F$_6$IrZn (space group R-3, #148), Nb$_{\mathrm{Ir}}$ defect, 1/4 substitution / GGA-PBEsol / substitution energy E$_{sub}$ -8.99 eV
PH4Br (space group P4/nmm), neutral H interstitial, 48-atom cell / r2SCAN+D3(BJ) / net spin magnetization integrated over the cell 1 Bohr magnetons
skutterudite P$_3$Rh, P$_{\mathrm{Rh}}^{×}$ defect, 32-site supercell, μ_Rh at the Rh-rich limit / HSE (remark: doubtful: it includes the strain energy of another functional's geometry) / formation enthalpy 5.71 eV
chalcopyrite GeSb$_2$Zn / PET-OMat-S (machine-learned potential) / stiffness matrix element C44 27.26 GPa / maximum zone-centre phonon frequency ω$_{max}$ of the modelled cell 213.5 1/cm / Poisson's ratio from the Hill-averaged bulk and shear moduli 0.291 / polycrystalline P-wave velocity 3.639 km s⁻¹ / polycrystalline transverse sound velocity 1.976 km s⁻¹ / Debye temperature (elastic) 212.1 K
La2ScRh4P3 (space group P-4m2), neutral La interstitial, 30-atom cell / r²SCAN / maximum host-atom displacement Δr$_{max}$ 1.171 angstrom
Pt$_3$Se$_{10}$SnZr (space group P3m1, #156) / rVV10 / near-Fermi-level density of states (DOS, window half-width ≈ 0.4 eV) 0.223 states/eV per atom
HfScSn(100) slab (space group P4/nmm, #129), thickness t = 12.5 Å / rev-vdW-DF2 / near-Fermi-level density of states (DOS, window half-width ≈ 0.2 eV) 0.990 states/eV per atom
Ag$_8$AuIn$_3$ (space group P3m1, #156), Au$_{\mathrm{Ag}}^{×}$ defect (site 7 of 8), simulation box of 48 atoms / r²SCAN (remark: doubtful) / near-Fermi-level density of states (DOS, window half-width ≈ 0.4 eV) 0.233 states/eV per atom